Simulation summary

amorphous HfO₂ slab with an areal density of 6.7 OH per nm², etch step *Hf + *OH + HF(g) + HF(g) → *Hf-F + HF(g) + H2O(g) (HF turning OH into H2O, with a second HF as the proton's relay), 1.19 nm² cell / rev-vdW-DF2//r2SCAN+rVV10 (remark: not checked against measurements; a better way to the gas may need less; no saddle was found; one patch of a glass that a learned potential made; the barrier from the intact adsorbed state is unknown) / overall activation energy with desorption included, taken as the largest climb from any state to a later one: 1.80 eV
W(110) at a terrace loading of 0.9 F/nm², etch step *WOF + *F → WOF2(g) (the W is an adatom, and takes F from the terrace), 1.13 nm² cell / r2SCAN+rVV10 (remark: not checked against measurements; a higher saddle may lie on the way; a structure isn't fully relaxed; its electronic state is in doubt; the open-shell product is less sure) / overall activation energy with desorption included, taken as the largest climb from any state to a later one: 5.42 eV
LiF(100), ligand transfer F* + SiHCl(CH3)2 → Cl* + SiHF(CH3)2, which hands Cl to a top Li atom (originally bonded to 5 F), 1.18 nm² cell / rev-vdW-DF2//r2SCAN+rVV10 (remark: r2SCAN+rVV10 missed its lab check on barriers; the product has a lower form; the saddle covers only part of the step) / overall activation energy with desorption included, taken as the largest climb from any state to a later one: 1.75 eV
HfF4(100), ligand transfer F* + CCl4 → Cl* + CFCl3, which hands Cl to a top Hf atom (originally bonded to 6 F), 1.52 nm² cell / rev-vdW-DF2//r2SCAN+rVV10 (remark: r2SCAN+rVV10 missed its lab check on barriers; a more strongly bound state lies off this path) / overall activation energy with desorption included, taken as the largest climb from any state to a later one: 0.45 eV
O migration toward the interior of NiSi at its Ni/Si-terminated (010) facet, axes b < a < c, 1.7 O atoms/nm², from its most stable site on the surface to that up to 2.15 Å deep / BEEF-vdW on rescaled rev-vdW-DF2 geometries (remark: not checked against measurements; a whole plane shifted sideways, so it may depend on the slab's size; a lower route may have been missed) / E_a (overall, without ZPE): 3.50 eV
hydroxylated α-Al₂O₃(0001) slab carrying 15.3 bridging OH groups per square nanometre, reaction O-H* + O-Ga(OH)2* → (O)2Ga(OH)* + H2O (condensation; following O-H* + GaMe3 → O-GaMe2* + CH4 and then O-GaMe2* + H2O → O-GaMe(OH)* + CH4 and then O-GaMe(OH)* + H2O → O-Ga(OH)2* + CH4; the grafted Ga is bonded to one O and one OH of the surface), 1.37 nm² cell / r2SCAN+rVV10 (remark: not checked against measurements; the path ends above the lowest product, and the step's own rise may be far lower) / effective barrier with desorption included (largest climb from any state to a later one along the reaction path): 1.27 eV
P diffusion from a deeper to a shallower site at Si/Ti-terminated Ti₅Si₃(0001), 2.1 P atoms/nm², from its most stable site 2.15 to 4.3 Å deep to that up to 2.15 Å deep / BEEF-vdW on rescaled rev-vdW-DF2 geometries (remark: not checked against measurements) / E_a (overall, without ZPE): 3.43 eV
AlOF in the amorphous phase, ligand transfer F* + SiHCl(CH3)2 → H* + SiFCl(CH3)2, which hands H to a top Al atom (originally bonded to 4 F and 2 O), 1.39 nm² cell / r2SCAN+rVV10 (remark: this method missed its lab check on barriers; a lower path may exist; includes a rearrangement after desorption; one site of one small amorphous model; the barrier may be largely the molecule's release from another site; the starting site has a lower form) / overall activation energy with desorption included, taken as the largest climb from any state to a later one: 1.80 eV
Ta(110) at a terrace loading of 0.8 Br/nm², etch step *TaBr + *Br → TaBr2(g) (the Ta is an adatom, and takes Br from the terrace), 1.23 nm² cell / r2SCAN+rVV10 (remark: not checked against measurements; the open-shell product is less sure) / overall activation energy with desorption included, taken as the largest climb from any state to a later one: 6.53 eV
clean (001) surface of anatase TiO₂, etch step (*Cl)2(*O)TiCl2 → the surface without it + TiCl4(g) (TiCl4 leaving; once the site has reacted with 4 HCl), 1.28 nm² cell / r2SCAN+rVV10 (remark: not checked against measurements; it's only for a move to another site; other bonds change too; the saddle may be that of another motion; the surface is metastable, as it has a lower form) / overall activation energy with desorption included, taken as the largest climb from any state to a later one: 2.05 eV
LaF₃(0001), ligand transfer F* + Al(CH3)3 → CH3* + AlF(CH3)2, which hands CH3 to a top La atom (originally bonded to 9 F; already with 1 CH3 in place of as many F), 1.33 nm² cell / RPBE//r2SCAN+rVV10 (remark: r2SCAN+rVV10 missed its lab check on barriers; a higher saddle may lie on the way; a lower path may exist; the ligand ends on another atom) / overall activation energy with desorption included, taken as the largest climb from any state to a later one: 1.56 eV
H diffusing outward at the Co(0001) surface in the ferromagnetic state, the most weakly bound atom of an adsorbed layer of 14.7 H atoms/nm² (7 per cell), with the others left on the surface, from its most stable site 2.15 to 4.3 Å deep to that up to 2.15 Å deep / RPBE on rescaled rev-vdW-DF2 geometries (remark: not checked against measurements) / E_a (overall, without ZPE): 0.59 eV
outward P diffusion at Pt(111), 2.1 P atoms/nm², from its most stable site up to 2.15 Å deep to that on the surface / r2SCAN+rVV10 on rescaled rev-vdW-DF2 geometries (remark: not checked against measurements; the highest saddle may be that of a move along the surface) / E_a (overall, without ZPE): 0.46 eV
fluorinated monoclinic ZrO2(001), with 7.5 bridging F per nm², etch step *ZrF2 + *O + HF(g) + H2O(g) → *ZrF2-F + *O-H + H2O(g) (HF splitting its H-F bond over ZrF2 and O, with H2O as the proton's relay), 1.07 nm² cell / HSE06-D3(BJ)//r2SCAN+rVV10 (remark: not checked against measurements; no saddle was found; the barrier from the intact adsorbed state is unknown) / effective barrier (largest energy rise from an earlier to a later state along the pathway, including desorption): 0.63 eV
F/H-terminated AlN(101̄0) (one F per surface Al, one H per surface N), etch step *Al + *NH2 + HBr(g) → *Al-Br + NH3(g) (HBr turning NH2 into NH3; once the site has reacted with 1 HBr), 0.93 nm² cell / rev-vdW-DF2//r2SCAN+rVV10 (remark: not checked against measurements; a higher saddle may lie on the way; a lower path may exist; includes a rearrangement after desorption; includes the relief of any strain from the step before; the reference surface relaxed to a lower form; the saddle covers only a later part of the step) / effective barrier (largest energy rise from an earlier to a later state along the pathway, including desorption): 2.87 eV
unpassivated β-Si₃N₄ (0001) surface, etch step *Si + *NH2 + HBr(g) → *Si-Br + NH3(g) (HBr turning NH2 into NH3; once the site has reacted with 2 HBr), 1.50 nm² cell / rev-vdW-DF2//r2SCAN+rVV10 (remark: not checked against measurements; a higher saddle may lie on the way; a ligand bridges two atoms, which the equation doesn't show; includes a rearrangement after desorption; the surface is metastable, as it has a lower form) / effective barrier (largest energy rise from an earlier to a later state along the pathway, including desorption): 1.79 eV
inward diffusion of N at the Al-terminated θ-CuAl2(001) surface, the most weakly bound atom of an adsorbed layer of 5.5 N atoms/nm² (4 per cell), with the others left on the surface, from its most stable site up to 2.15 Å deep to that 2.15 to 5 Å deep / r2SCAN+rVV10 on rescaled rev-vdW-DF2 geometries (remark: not checked against measurements; a whole plane shifted sideways, so it may depend on the slab's size) / E_a (overall, without ZPE): 0.96 eV
(101) surface of α-cristobalite SiO₂ with a single-silanol density of 4.9 nm⁻², etch step (*O)3Si(NH2) + HF(g) + H2O(g) → (*O)2SiF(NH2) + *OH + H2O(g) (HF breaking the Si-O back bond, with H2O as the proton's relay), 1.63 nm² cell / rev-vdW-DF2//r2SCAN+rVV10 (remark: r2SCAN+rVV10 missed its lab check on barriers; a better way to the gas may need less; a proton is already shared or passed in the adsorbed state; other bonds change too) / effective barrier (largest energy rise from an earlier to a later state along the pathway, including desorption): 1.87 eV
B migration toward the interior of RhAl at its Al/Rh-terminated (110) facet, 1.3 B atoms/nm², from its most stable site on the surface to that up to 2.15 Å deep / rev-vdW-DF2 (remark: not checked against measurements; run without spin, though it may be magnetic) / E_a (overall, without ZPE): 0.92 eV / ZPE correction to E_a: 0 eV / pre-exponential factor at 300 °C: 4.8e+12 s⁻¹
outward diffusion of N at the Ti(0001) surface, 1.9 N atoms/nm², from its most stable site up to 2.15 Å deep to that on the surface / r2SCAN+rVV10 on rescaled rev-vdW-DF2 geometries (remark: the same calculation in rev-vdW-DF2 missed its lab check; magnetic, but relaxed without spin) / E_a (overall, without ZPE): 1.19 eV
Ge(001)-(2×1):H surface, apart from the reacting sites, reaction B2H6(g) → BH3* + BH3(g) (dissociative adsorption; one BH3 stays on the Ge atom) at the two atoms of one dimer (bare Ge and bare P), 2.56 nm² cell / rev-vdW-DF2//r2SCAN+rVV10 (remark: r2SCAN+rVV10 missed its lab check on barriers; a lower path may exist; no saddle was found; the path ends above the lowest product, and the step's own rise may be far lower) / overall reaction barrier, maximum energy rise from any state to a subsequent state, including product desorption: 1.44 eV
hydroxylated C-type (bixbyite) In₂O₃(111) with 3.4 bridging OH per nm², reaction O-H* + SiH2Cl2 → O-SiH2Cl* + HCl (first ligand exchange), 1.78 nm² cell / RPBE//r2SCAN+rVV10 (remark: r2SCAN+rVV10 missed its lab check on barriers; a higher saddle may lie on the way; other bonds change too; the saddle covers only part of the step) / effective barrier with desorption included (largest climb from any state to a later one along the reaction path): 0.74 eV
inward diffusion of H at the Si-terminated (021) face of the C49 phase of TiSi₂, axes a < c < b, the most weakly bound atom of an adsorbed layer of 9.8 H atoms/nm² (8 per cell), with the others left on the surface, from its most stable site on the surface to that up to 2.37 Å deep / rev-vdW-DF2 (remark: not checked against measurements; the real surface would probably be partly covered by its own adatoms) / E_a (overall, without ZPE): 1.06 eV / ZPE correction to E_a: 0 eV / pre-exponential factor at 300 °C: 8.7e+12 s⁻¹
outward diffusion of B at the ferromagnetic Ni(100) surface, 1.8 B atoms/nm², from its most stable site 2.15 to 4.3 Å deep to that up to 2.15 Å deep / RPBE on rescaled rev-vdW-DF2 geometries (remark: not checked against measurements; a whole plane shifted sideways, so it may depend on the slab's size; the saddle leads to a state with a displaced host atom) / E_a (overall, without ZPE): 0.89 eV